Simulation summary

We ran rVV10 on CH3N3O2Se (space group P-1) (4 GPa) (remark: without LO-TO splitting) and found that its highest zone-center phonon is 3128 cm⁻¹.
We ran SCAN on Pt7CoSi2 (space group I4/mmm) (remark: doubtful: the cell isn't fully relaxed) and found that its volume is 14.6 Å³ per atom.
We ran SCAN on BaSi7P10 (space group P1) (remark: doubtful: it includes the strain energy of another functional's geometry) and found that its formation energy is -0.37 eV per atom.
We ran r2SCAN+D3(BJ) on PI5 (space group P4/nmm) (at 4 GPa) (remark: doubtful) and found that its density of states within about 0.4 eV of the Fermi level is 0.544 states/eV per atom.